LiRh2Zr [P4/mmm] by TM -> DOS within ~0.2 eV of EF 0.446 states/eV per atom, Fermi velocity averaged over the Fermi surface 5.059 10⁵ m/s
Zr4SSe7 [P3m1] by rVV10 (remark: without LO-TO splitting) -> highest optical phonon frequency at Γ 296 cm-1
Co5Ta [Cmmm] by PBEsol+SOC -> DOS within ~0.4 eV of EF 1.117 states/eV per atom, max. atomic spin moment ms 1.296 μB, largest orbital moment magnitude on any atom 0.064 μB
GeMgO4Zn [Imma] by rigid-ion Morse (force field) -> transverse acoustic velocity vT in polycrystalline form 4.089 km/s, Debye temperature derived from elastic moduli 625.8 K
N4PtSi4Zn [P4_2/mcm] by r²SCAN -> electron effective mass m* 1.44 m_e
NNaSn [P6_3mc] by rev-vdW-DF2 -> E_f -0.19 eV per atom
MoZn6 [Fm-3m] by PBEsol+DMFT -> calculated band gap 0.00 eV
HgO [R3m], on the lattice of CdO by PET-OMAD-S (machine-learned potential) -> frequency of the lowest Γ-point optical mode (negative values denote imaginary frequencies) -28.20 cm-1
CoMn [Pm-3m] by r2SCAN+rVV10 -> total magnetic moment per atom 2.03 μB per atom
GaLaYZn [F-43m], keeping the LaYGaAl lattice by GGA-PBEsol -> electron-phonon coupling constant λ 0.550, electronic mean free path ℓ at room temperature 4.640 nm
Lu5InWO12 [P1] by PET-OMAD-S (machine-learned potential) -> arithmetic mean of the Voigt and Reuss shear moduli 49.89 GPa, Hill-averaged Young's modulus 131.5 GPa, Hill-averaged Poisson ratio 0.318, polycrystalline P-wave velocity 4.479 km/s, transverse acoustic velocity vT in polycrystalline form 2.314 km/s, Debye temperature derived from elastic moduli 329.6 K
MoZr3STe7 [P3m1] by r2SCAN+rVV10 -> D_calc 6.338 g/cm³, avg. NN distance rNN 2.805 Å, lattice parameter a 3.840 Å, c lattice constant 26.57 Å, mean Mo-site bond distance (CN = 6) 2.777 Å